Computed values

According to HSE06+D3, cinnabar (HgS) (space group P3221) (+1.5% biaxial strain in the (11-20) plane, other dimensions held) has a mean nearest-neighbor separation of 2.362 Å, a shortest bond length from Hg to its first coordination sphere of 2.362 Å and a distance from mercury to the furthest atom in its first coordination sphere of 2.363 Å.
At the PBEsol level, NaInAs (space group P1) (on the lattice of NaInSb) shows a mean nearest-neighbor separation of 2.894 Å and an average distance from the As site to its first coordination shell of 3.131 Å.
According to HSE06, GeP₄Pd₂Si₅ (space group #1) (-4.5% strain along the [010] axis, no transverse cell relaxation) has a mean nearest-neighbor separation of 2.257 Å, a shortest bond length from Si to its first coordination sphere of 2.203 Å and a distance from silicon to the furthest atom in its first coordination sphere of 2.435 Å.
According to HSE06, AgScSe₂ (space group #164) (+2.25% (101̄0) biaxial strain, out-of-plane dimension fixed) has a mean nearest-neighbor separation of 2.780 Å, a shortest bond length from Ag to its first coordination sphere of 2.932 Å and a distance from silver to the furthest atom in its first coordination sphere of 2.954 Å.